Calculated properties

## Pd3AuSb (C2/c), 197Au Mössbauer spectrum
r2SCAN results
Mössbauer quadrupole splitting of gold: 0.47 mm/s
electric field gradient V$_{zz}$ at Au: 4.37 ×10²¹ V/m²
Au-site field-gradient asymmetry parameter: 0.20

## Mg$_2$ZrIr$_2$ intermetallic (#65), 193Ir Mössbauer spectrum
r2SCAN results
Mössbauer quadrupole splitting of iridium: 0.51 mm/s
electric field gradient V$_{zz}$ at Ir: 3.17 ×10²¹ V/m²
Ir-site field-gradient asymmetry parameter: 0.47

## Sc4MgIr2Ga (R-3m), 193Ir Mössbauer spectrum
r2SCAN results
Mössbauer quadrupole splitting of iridium: -0.18 mm/s
electric field gradient V$_{zz}$ at Ir: -1.15 ×10²¹ V/m²
Ir-site field-gradient asymmetry parameter: 0.00

## barium gold gallium phosphide (Ba$_2$AuGaP) (#11), 197Au Mössbauer spectrum
r2SCAN+rVV10 results
Mössbauer quadrupole splitting of gold: 5.05 mm/s
electric field gradient V$_{zz}$ at Au: 43.2 ×10²¹ V/m²
Au-site field-gradient asymmetry parameter: 0.80

## lanthanum gold tin sulfide (La$_3$AuSnS$_7$) (#173), 197Au Mössbauer spectrum
r2SCAN results
Mössbauer quadrupole splitting of gold: 4.11 mm/s
electric field gradient V$_{zz}$ at Au: 38.7 ×10²¹ V/m²
Au-site field-gradient asymmetry parameter: 0.00

## Y$_2$IrPd$_3$Ga$_4$ intermetallic (#115), 193Ir Mössbauer spectrum
r2SCAN results
Mössbauer quadrupole splitting of iridium: 0.55 mm/s
electric field gradient V$_{zz}$ at Ir: 3.55 ×10²¹ V/m²
Ir-site field-gradient asymmetry parameter: 0.00

## lanthanum iridium gold boride (LaIr$_3$AuB) (#191), 197Au Mössbauer spectrum
r2SCAN results
Mössbauer quadrupole splitting of gold: -2.66 mm/s
electric field gradient V$_{zz}$ at Au: -25.1 ×10²¹ V/m²
Au-site field-gradient asymmetry parameter: 0.00

## copper gold germanide (Cu$_5$Au$_2$Ge) (#139), 197Au Mössbauer spectrum
r2SCAN results
Mössbauer quadrupole splitting of gold: 0.40 mm/s
electric field gradient V$_{zz}$ at Au: 3.78 ×10²¹ V/m²
Au-site field-gradient asymmetry parameter: 0.00